Computed values

r2SCAN gives La2PtGe3 (Fmmm) a wavelength (dip in reflectance) of 470 nm and a reflectance (dip in reflectance) of 44 %.
r2SCAN predicts that Ti₄NiZn₃ (P4/mmm, #123) has a resistivity times mean free path along worst axis of 144 ×10⁻¹⁶ Ω m².